Q: What does transition-state theory on PBE0-D3(BJ) give for the gas-phase reaction Si(NMe2)3(NEtMe) → Si(NHMe)(NMe2)3 + C2H4 (remark: not checked against measurements)?
A: The log10 of the high-pressure rate constant in s⁻¹ (200 °C) is -18.2, the log10 of the high-pressure rate constant in s⁻¹ (300 °C) is -12.7 and the log10 of the high-pressure rate constant in s⁻¹ (400 °C) is -8.8.

Task: estimate the transition-state theory on ωB97M(2)//PBE0-D3(BJ) result for the gas-phase reaction InH2(NCO) → InH + HNCO (remark: not checked against measurements).
Answer: log10 of the high-pressure rate constant in s⁻¹ (200 °C) -9.6, log10 of the high-pressure rate constant in s⁻¹ (300 °C) -5.6 and log10 of the high-pressure rate constant in s⁻¹ (400 °C) -2.7

Q: What does transition-state theory on ωB97M-V//PBE0-D3(BJ) give for the gas-phase reaction InH2Me → InH + CH4 (remark: not checked against measurements)?
A: The log10 of the high-pressure rate constant in s⁻¹ (200 °C) is -13.9, the log10 of the high-pressure rate constant in s⁻¹ (300 °C) is -9.1 and the log10 of the high-pressure rate constant in s⁻¹ (400 °C) is -5.7.

Task: estimate the transition-state theory on ωB97M(2)//PBE0-D3(BJ) result for the gas-phase reaction B(NiPr2)3 → B(NHiPr)(NiPr2)2 + propene (remark: not checked against measurements).
Answer: log10 of the high-pressure rate constant in s⁻¹ (200 °C) -18.3, log10 of the high-pressure rate constant in s⁻¹ (300 °C) -12.6 and log10 of the high-pressure rate constant in s⁻¹ (400 °C) -8.6

Q: What does transition-state theory on ωB97M-V//PBE0-D3(BJ) give for the gas-phase reaction IrHF5 → IrF4 + HF (remark: not checked against measurements; a lower saddle may have been missed)?
A: The log10 of the high-pressure rate constant in s⁻¹ (200 °C) is 6.3, the log10 of the high-pressure rate constant in s⁻¹ (300 °C) is 7.6 and the log10 of the high-pressure rate constant in s⁻¹ (400 °C) is 8.6.

Task: estimate the transition-state theory on ωB97M-V//PBE0-D3(BJ) result for the gas-phase reaction SiF3(NEt2) → SiHF3 + EtN=CHMe (remark: not checked against measurements).
Answer: log10 of the high-pressure rate constant in s⁻¹ (200 °C) -19.7, log10 of the high-pressure rate constant in s⁻¹ (300 °C) -14.0 and log10 of the high-pressure rate constant in s⁻¹ (400 °C) -10.0

Q: What does transition-state theory on ωB97M-V//PBE0-D3(BJ) give for the gas-phase reaction BCl2(NHEt) → BCl2(NH2) + C2H4 (remark: not checked against measurements)?
A: The log10 of the high-pressure rate constant in s⁻¹ (200 °C) is -24.7, the log10 of the high-pressure rate constant in s⁻¹ (300 °C) is -18.0 and the log10 of the high-pressure rate constant in s⁻¹ (400 °C) is -13.2.

Task: estimate the transition-state theory on CCSD(T)//PBE0-D3(BJ) result for the gas-phase reaction Hf(OEt)4 → Hf(OH)(OEt)3 + C2H4 (remark: not checked against measurements).
Answer: log10 of the high-pressure rate constant in s⁻¹ (200 °C) -17.9, log10 of the high-pressure rate constant in s⁻¹ (300 °C) -12.4 and log10 of the high-pressure rate constant in s⁻¹ (400 °C) -8.5

Task: estimate the transition-state theory on PBE0-D3(BJ) result for the gas-phase reaction WHF3 → WF2 + HF (remark: not checked against measurements).
Answer: log10 of the high-pressure rate constant in s⁻¹ (200 °C) -17.2, log10 of the high-pressure rate constant in s⁻¹ (300 °C) -11.9 and log10 of the high-pressure rate constant in s⁻¹ (400 °C) -8.1

Task: estimate the transition-state theory on CCSD(T)//PBE0-D3(BJ) result for the gas-phase reaction Hf(NHtBu)(OMe)3 → Hf(NH2)(OMe)3 + Me2C=CH2 (remark: not checked against measurements).
Answer: log10 of the high-pressure rate constant in s⁻¹ (200 °C) -19.0, log10 of the high-pressure rate constant in s⁻¹ (300 °C) -13.3 and log10 of the high-pressure rate constant in s⁻¹ (400 °C) -9.3

Task: estimate the transition-state theory on CCSD(T)//PBE0-D3(BJ) result for the gas-phase reaction BH2Br → BH + HBr (remark: not checked against measurements; the saddle lies below the separated products).
Answer: log10 of the high-pressure rate constant in s⁻¹ (200 °C) -30.6, log10 of the high-pressure rate constant in s⁻¹ (300 °C) -22.6 and log10 of the high-pressure rate constant in s⁻¹ (400 °C) -17.0

Q: What does transition-state theory on ωB97M-V//PBE0-D3(BJ) give for the gas-phase reaction TeH(NiPr2) → TeH(NHiPr) + propene (remark: not checked against measurements)?
A: The log10 of the high-pressure rate constant in s⁻¹ (200 °C) is -16.9, the log10 of the high-pressure rate constant in s⁻¹ (300 °C) is -11.6 and the log10 of the high-pressure rate constant in s⁻¹ (400 °C) is -7.8.